Computed values

compound, case, theory, remark, "Q_Bader(adsorbate), net [e]", change in surface work function due to the adsorbate [eV], modulus of the adsorbate's Hirshfeld-projected spin magnetic moment [Bohr magnetons]
"CoCp2 adsorbed on TiN(111), with a full layer of O in the places of the next N", "coverage 1.08 per nm², intact", r2SCAN+rVV10, an idealized termination, 0.73, -3.23, 0.22